Computed values

[ωB97M-V/SMD//B3LYP-D4 with 12 explicit outer waters] aqueous half-reaction [VO(H2O)5]²⁺ + e⁻ ⇌ [V(OH)2(H2O)4]⁺ (remark: the method's mean absolute error on like measurements is 0.19 V; a structure keeps a stray imaginary mode): standard-state reduction potential referenced to SHE = 0.44 V
[LC-ωPBE-D3(BJ)/SMD//B3LYP-D4 with no outer waters] the aqueous half-reaction [MoO2F4]²⁻ + H⁺ + e⁻ ⇌ [MoOF4(OH)]²⁻ (remark: the same calculation in ωB97M-V/SMD missed its lab check; the method's mean absolute error on like measurements is 0.44 V): standard-state reduction potential referenced to SHE = 0.43 V